{"compound": "tetragonal ordered Cs₀.₅Na₀.₅MgAs₀.₂₅P₀.₇₅", "space_group": "I4mm, No. 107", "method": "MS2", "remark": "doubtful: it includes the strain energy of another functional's geometry", "energy of mixing from CsNaMg2P2 and CsNaMg2As2 in the P4mm structure [meV/atom]": -4.226}
{"compound": "Cs2Na2Mg4As3P", "space_group": "I4mm", "method": "MS2", "remark": "doubtful: it includes the strain energy of another functional's geometry", "energy of mixing from CsNaMg2P2 and CsNaMg2As2 in the P4mm structure [meV/atom]": 6.441}